Calculated properties

| compound | space group | case | method | result |
|---|---|---|---|---|
| CaMgPt2Al | I-4m2 | - | DFT-PBEsol | cell volume per atom 19.2 Å³ per atom |
| Mg3Ru3Ga2B | P31m | Ga-site In (In(Ga)), 1/6 substitution | DFT-r2SCAN | cell length a 6.868 angstrom; c 3.114 angstrom; average bond length at the dopant site (9 nearest neighbors) 2.726 angstrom; ΔV_atom/V_atom 1.980 % |
| In5GaP5As | Cm | P-site Se (Se(P)) (site 5 of 5), 1/15 substitution | DFT-HSE06 | calculated largest eigenvalue gap in the neighborhood of the Fermi level 1.170 eV; calculated energy of the lowest unoccupied state relative to the highest occupied state 0.000 eV |
| rutile iridium oxide | - | - | HSEsol | DOS within ~0.4 eV of E_F 0.360 states/eV per atom |